With HSE12, we obtain for CuAgCr$_2$ (P4/mmm) (remark: doubtful: it relaxed to a cell whose proportions differ from the given one's by over 8%) a net spin moment of 0.0 μB per atom.
With HSE06+D3, we obtain for CH$_3$F (P2$_1$/c) a calculated band gap E$_g$ of 9.0 eV.
With MACE-MPA-0 (machine-learned potential), we obtain for ZnBi2O6 (C2) a formation energy of -1.0 eV per atom.
Calculations on Co$_2$IrZr$_3$ (P$\bar{3}$m1) with PBEsol+DMFT yield a maximum long-time d-shell magnetic moment in the paramagnetic phase of 0.780 μ_B, a maximum equal-time d-shell moment of 1.554 μ_B and a quasi-particle mass in units of the bare band mass of 1.806.
Calculations on Ge$_4$SPoTe$_2$ (Fmm2) (+2.4% biaxial strain in the (001) plane) with DFT-HSE06 yield a volume per atom of 28 Å3/atom.
Calculations on C$_{10}$H$_{10}$O$_2$S$_2$ (C2/c) (+0.75% biaxial strain in the (010) plane) with rVV10 yield a calculated band gap E$_g$ of 3.4 eV.
Calculations on FeAg2CuO4 (P2/m) with DFT-PBEsol yield a shortest O–neighbor distance in the first coordination shell of 1.869 Å and a maximum first-shell bond length around oxygen of 2.143 Å.
With PBEsol+SOC, we obtain for Mn$_2$Ba$_6$N$_6$O (R$\bar{3}$) a calculated band gap E$_g$ of 0.0 eV.
With HSE12s, we obtain for Ta$_4$BC (P4/mbm) a calculated band gap E$_g$ of 0.0 eV.
With PET-OMAD-S (machine-learned potential), we obtain for In8AlGaP6As4 (C2) a volume per atom of 25 Å3/atom.
With PBEsol+DMFT, we obtain for Fe2Sb3 (R-3c) (+1.5% biaxial strain in the (0001) plane, other dimensions held) a maximum long-time d-shell magnetic moment in the paramagnetic phase of 0.488 μ_B, a maximum equal-time d-shell moment of 1.782 μ_B and a quasi-particle mass in units of the bare band mass of 1.574.
With DFT-PBEsol, we obtain for ordered Os$_2$Si$_{1.5}$Ge$_{1.5}$ (C222) a hole effective mass m$_h$* harmonically averaged over directions of 0.254 m_e.
Calculations on CoFeLa$_2$O$_6$ (R$\bar{3}$) (-2.25% uniaxial strain along [0001], other dimensions held) with B3PW91 yield a calculated band gap E$_g$ of 3.0 eV.
Calculations on monoclinic benzene (C$_6$H$_6$) (at 1 GPa) with r2SCAN+D3(BJ) (remark: without LO-TO splitting) yield a highest phonon wavenumber at q = 0 (without LO–TO splitting) of 3206 cm^-1.
Calculations on C$_8$H$_6$Se$_2$ (P2$_1$/c) with r2SCAN+D3(BJ)-ATM yield a volume per atom of 12 Å3/atom.
With DFT-r2SCAN, we obtain for Li2HgSnS2Se2 (Fmm2) a Debye temperature from elastic constants of 207.6 K.
Calculations on Pb4Cd2Te5Se (C2/m) (-1% biaxial strain in the (001) plane) with DFT-HSE06 yield a volume per atom of 31 Å3/atom.
With DFT-PBEsol, we obtain for Ag5Si (Amm2) an average DOS within approximately ±0.2 eV of the Fermi level of 0.279 states/eV per atom.
Calculations on NbW2Ge2Si4 (Fmm2) with WC+SOC yield a calculated band gap E$_g$ of 0.0 eV.
With SevenNet-0 (machine-learned potential), we obtain for TiZrHf$_2$O$_8$ (I$\bar{4}$2m) a volume per atom of 11 Å3/atom.
Calculations on SnKP (P6$_3$mc) with DFT-r2SCAN (remark: doubtful) yield an electron band mass of 0.34 m_e.
With BEEF-vdW, we obtain for C$_3$H$_9$Br$_2$ITe (C2/c) (remark: doubtful) an electron band mass of 4.37 m_e.
With DFT-PBEsol, we obtain for YAgAl (P63/mmc) a formation energy of -0.4 eV per atom.
Calculations on chalcopyrite ZnSiP$_2$ (I$\bar{4}$2d) (+1.6% biaxial strain in the (001) plane, other dimensions held) with TASK yield a hole effective mass m$_h$* harmonically averaged over directions of 0.306 m_e. In experiments on unstrained ZnSiP2 (I-42d), the hole mass is 0.4 m_e.